Calculated properties

bare (110)-oriented molybdenum surface, F atom (bonded to 3 Mo of the surface) of reacted SiF4 (split into F3Si (on Mo) and F (on Mo)), adsorbate coverage of 0.89 per nm² by RPBE ΔSCF on r²SCAN+rVV10 geometries (remark: its lab check passed, but had no case like this; other products may be lower) => F 1s XPS peak position on a Fermi-referenced binding-energy scale calibrated with one measured line 684.60 eV
gaseous IF7, name: iodine heptafluoride by ωB97M-V//ωB97X-D3(BJ) => weight of F-centered 2p orbitals in the relaxed anion's excess-electron orbital 68 %, weight of I-centered 5s orbitals in the relaxed anion's excess-electron orbital 29 %, root-mean-square (RMS) radius of the orbital occupied by the extra electron in the geometry-optimized anion 1.9 angstrom
amorphous 2:1:2 indium-gallium-zinc oxide, O atom (bonded to 3 In; 3.74 Å from the defect) at an O vacancy (charge +2; the missing O was bonded to 2 In and 2 Zn; nearest metals Zn at 1.8 Å, In at 2.3 Å, Zn at 2.9 Å, In at 2.9 Å and Zn at 3.2 Å) by LAK on r²SCAN geometries (remark: such values missed their lab check; a learned potential made the glass) => nuclear quadrupole coupling constant C_Q of ¹⁷O 4.97 MHz
amorphous Si$_3$N$_4$ with surface densities of 4.3 NH$_2$ and 4.3 NH per nm², reaction [C2H2N3]* + MoO2Cl2 → Cl* + [C2H2N3]MoO2Cl at a full inhibitor layer of 1,2,4-triazole (bound by triazole + NH2* → C2H2N3* + NH3; 3.4 per nm²), cell footprint 1.16 nm² by rev-vdW-DF2//r²SCAN+rVV10 (remark: not checked against measurements; its edge-sharing tetrahedra may be unusually reactive; one patch of a glass that a learned potential made; the slab has a lower form) => ΔE, separated reactants → adsorbed products -0.52 eV, ΔE, separated reactants → separated products 0.39 eV
initially bare AlN(10-10), after adsorbing 19.4 H per nm², 0.93 nm² cell by r²SCAN+rVV10 (remark: a rebuilt layer, which a real surface needn't reach) => broken backbonds per supercell 4
OH-terminated α-Al$_2$O$_3$(0001) with 15.3 bridging OH nm⁻², band of the O-H stretch of weakly hydrogen-bonded OH bonded to two Al (mixed with the O-H stretch of hydrogen-bonded OH bonded to two Al; one mode per cell) at the reacting site after the step O-H* + SiMe3Cl → O-SiMe3* + HCl, cell covering 1.4 square nanometres by rev-vdW-DF2 (remark: such values missed their lab check in r2SCAN+rVV10; the product may have lower forms) => harmonic normal-mode frequency 3712 cm^-1
Mo(NMe2)4 adsorbed on bare Cu2O(111), non-dissociative adsorption, θ = 0.81 nm⁻² by r²SCAN+rVV10 (remark: not checked against measurements; partly dissociated, with a bond stretched by over 18%) => binding energy to the surface (negative if bound) -3.38 eV
otherwise H-covered InN(0001), reaction Al(CH3)3(g) + NH2* → NH(Al(CH3)2)* + CH4(g) (exchange with a surface group; the two bonds swap partners) at a surface In atom, H on three top atoms in four, a neighbouring In bears H, 1.30 nm² cell by r²SCAN+rVV10 (remark: other bonds change too; the surface rearranged as it relaxed) => Bader atomic charge Q(N) of the reacting atom in the transition-state structure -1.58 e, Bader atomic charge Q(H) of the reacting atom in the transition-state structure 0.33 e, Bader atomic charge Q(Al) of the reacting atom in the transition-state structure 2.42 e, Bader atomic charge Q(C) of the reacting atom in the transition-state structure -0.58 e
a 3-layer stack of H-MoTe2 in AbA BcB CbC stacking, sites lettered from the bottom, anions in capitals by r²SCAN+rVV10 => lattice constant a (taken from the isolated layer and kept fixed) 3.536 angstrom
gaseous CuF(NH2)⁺, triplet, cation of: amidofluorocopper by ωB97X-D3(BJ) (remark: a ground state's spin is unsure) => zero point energy (ZPE) 0.711 eV, lowest harmonic vibrational frequency 151 cm^-1, maximum harmonic vibrational wavenumber 3532 cm^-1
gas-phase reaction CH3NCO → CH3N + CO by a collision-limit estimate on CCSD(T)//PBE0-D3(BJ) with Lindemann falloff (remark: not checked against measurements; the products need a change of spin) => log k upper limit (base 10, k in s⁻¹) at 300 °C and 100 Pa N$_2$ -11.6
the gas-phase reaction CaCp2 + H2O → CaCp(OH) + CpH by CCSD(T)//PBE0-D3(BJ) (remark: not checked against measurements; the saddle lies below the separated products; the barrier from the reactants' complex may be much higher) => one-step activation enthalpy at 298 K relative to the separated reactants 24.8 kJ mol⁻¹